Computed values

Q: What does PBEsol give for Sn2Ge2AsO7 (space group Cm, monoclinic) (intermediate pair)?
A: The minimum As–As separation is 2.236 Å.

Task: estimate the HSE06 result for Y4Zn2Ge2AsN7 (space group Pm, monoclinic) (dopants on mutually distant sites).
Answer: minimum As–As separation 5.667 Å

Task: estimate the r2SCAN result for B24C5As (space group P1, triclinic) (short dopant–dopant distance).
Answer: minimum As–As separation 3.046 Å

Q: What does r2SCAN give for Mn8Al7As (manganese aluminum arsenide) (space group Cmmm, orthorhombic) (intermediate pair)?
A: The minimum As–As separation is 4.362 Å.

Task: estimate the HSE06 result for Mg6La3Zn3AsP8 (space group P-62m, hexagonal) (intermediate pair).
Answer: minimum As–As separation 7.097 Å

Task: estimate the r2SCAN result for Sc2Cu2Hf2AsS7 (space group P21/m, monoclinic) (intermediate pair).
Answer: minimum As–As separation 5.089 Å

Task: estimate the r2SCAN result for Be25As2Te27 (space group Imm2, orthorhombic) (intermediate pair).
Answer: minimum As–As separation 5.684 Å

Q: What does r2SCAN give for Ba4Mg2AsO5 (space group P1, triclinic) (intermediate pair)?
A: The minimum As–As separation is 2.513 Å.